Calculated properties

At the LAK on r2SCAN geometries level, an O atom (bonded to 1 In, 1 Ga and 1 Zn; 3.25 Å from the defect) at interstitial H (charge +1; as a hydroxyl; nearest metals Ga at 2.5 Å, Zn at 2.6 Å, Zn at 2.6 Å, Zn at 2.7 Å and Zn at 2.7 Å) in amorphous In-Ga-Zn oxide (In:Ga:Zn = 1:3:2) (remark: such values missed their lab check; a learned potential made the glass) shows a C_Q(¹⁷O) of 4.97 MHz. At the r2SCAN level, an O atom (bonded to 2 In, 1 Ga and 1 Zn; 2.75 Å from the defect) at an O vacancy holding two H (charge +2; as one H on metal and a hydroxyl; the missing O was bonded to 3 In; nearest metals In at 2.0 Å, In at 2.1 Å, In at 2.3 Å, Zn at 3.1 Å and In at 3.2 Å) in amorphous InGaZnO4 (remark: such values missed their lab check; a learned potential made the glass) shows a C_Q(¹⁷O) of -2.12 MHz and a quadrupolar asymmetry parameter ηQ of 0.47. According to HSE06 on r2SCAN geometries, an O atom (bonded to 1 In, 1 Ga and 1 Zn at 1.84 to 2.03 Å) in In-Ga-Zn oxide (amorphous, 2:1:1 metal atomic ratio) (pristine structure from quench run 3) (remark: such values missed their lab check; a learned potential made the glass) has a C_Q(¹⁷O) of 3.94 MHz. At the r2SCAN level, an O atom (bonded to 2 In and 2 Zn; 3.52 Å from the defect) at an O vacancy (charge 0; the missing O was bonded to 1 In and 3 Zn; nearest metals In at 1.5 Å, Zn at 1.5 Å, Zn at 2.4 Å, Zn at 2.9 Å and In at 3.5 Å) in In-Ga-Zn oxide (amorphous, 5:1:6 metal atomic ratio) (remark: such values missed their lab check; a learned potential made the glass; it may ionize in a larger cell) shows a C_Q(¹⁷O) of 2.91 MHz and a quadrupolar asymmetry parameter ηQ of 0.10. At the r2SCAN level, an O atom (bonded to 4 In at 2.12 to 2.48 Å) in amorphous In2O3 (defect-free, quenched sample 1) (remark: such values missed their lab check; a learned potential made the glass) shows a C_Q(¹⁷O) of 2.71 MHz and a quadrupolar asymmetry parameter ηQ of 0.67. At the r2SCAN level, an O atom (bonded to 2 In and 2 Zn; 3.10 Å from the defect) at an O vacancy (charge +2; the missing O was bonded to 1 In and 3 Zn; nearest metals Zn at 2.0 Å, Zn at 2.3 Å, In at 2.6 Å, Zn at 2.7 Å and Zn at 3.3 Å) in a-In-Zn-O (cation ratio In:Zn = 1:3) (remark: such values missed their lab check; a learned potential made the glass) shows a C_Q(¹⁷O) of 1.29 MHz and a quadrupolar asymmetry parameter ηQ of 0.58. At the r2SCAN level, an O atom (bonded to 2 In, 1 Ga and 1 Zn at 1.93 to 2.25 Å) in In-Ga-Zn oxide (amorphous, 2:1:2 metal atomic ratio) (pristine structure from quench run 1) (remark: such values missed their lab check; a learned potential made the glass) shows a C_Q(¹⁷O) of -1.35 MHz and a quadrupolar asymmetry parameter ηQ of 0.29.